With hybrid DFT (HSE06), we obtain for Ru2Co2CuAl5 (P4/mmm, No. 123) a density of states within about 0.4 eV of the Fermi level of 0.216 states/eV per atom.
Calculations on Mn at the Ti position (MnTi) in TiTaCr4 (F-43m, No. 216) (site fraction 1/4) with TM yield a density of states within about 0.4 eV of the Fermi level of 0.751 states/eV per atom, a spin polarisation near the Fermi level of 14.70 %, a net spin moment of the cell of 4.107 μB and a largest spin moment on one atom of 3.076 μB.
Calculations on ZnMoN2 (P63/mmc) with HISS yield a theoretical band gap of 1.3 eV.
Calculations on the RuPt(10-11) surface (R-3m, No. 166) (thickness t = 9.3 Å) with r2SCAN+SOC yield a density of states within about 0.2 eV of the Fermi level of 1.065 states/eV per atom.
Calculations on Ag at the Rh position (AgRh) (next to 1 Co and 6 La) in La6Rh2CoPt (R3, No. 146) (site fraction 1/8) with PET-OMat-S (machine-learned potential) yield a substitution energy of 1.4 eV.
Calculations on the (010) surface of Ba6O5F (C2/m) (5.8 Å film) with r2SCAN+D3(BJ) yield a theoretical band gap of 0.0 eV.
With rVV10, we obtain for As2Te5 (C2/m, No. 12) a density of states within about 0.4 eV of the Fermi level of 0.238 states/eV per atom.
With HSE06+D3(BJ), we obtain for a neutral vacant Cu site (VCu) (9-fold site) in Cu2Te (C2/m, No. 12) (periodic cell with 24 atoms) a density of states within about 0.4 eV of the Fermi level of 0.161 states/eV per atom.